At the PET-MAD-S 1.6+D3(BJ) (machine-learned potential) level, Sn-site Ge in Cu2HgSnSSe3 [Cm] (1 out of 4) shows a substitution energy E_sub of 0.29 eV.